the gas-phase ligand-exchange reaction GaH2(CH3) + SiH4 → GaH3 + SiH3CH3 was studied in ωB97X-D3(BJ), where its interatomic distance R(Ga-H) of the newly created bond in the first product equals 1.57 Å, its Mayer bond index for the Ga-H bond formed in the first product equals 0.96, its net atomic charge of Ga in the first product by Hirshfeld partitioning equals 0.40 e, its Si-C distance (new bond, second product) equals 1.87 Å, its Si–C Mayer bond order in the second product (new bond) equals 1.10 and its Hirshfeld (stockholder) charge on the second product's Si atom equals 0.31 e.